Formula; Case; Method; Remark; XPS chemical shift ΔEb of the Ga 2p level relative to its mean in the defect-free film [eV]
amorphous InGaZnO4 of low density (5.24 g/cm³); "Ga atom (neighbours O at 1.82, 1.85 and 1.93 Å; H at 1.55 Å; nearest metal In at 3.00 Å; 1.55 Å from the defect) at an O vacancy holding two H (charge 0; as two H on metals; the missing O was bonded to 2 Ga and 1 Zn; nearest metals Ga at 1.9 Å, Zn at 2.1 Å, Ga at 2.2 Å, In at 3.4 Å and Ga at 3.7 Å)"; LAK ΔSCF on r²SCAN geometries; "not checked against measurements; a learned potential made the glass"; 0.28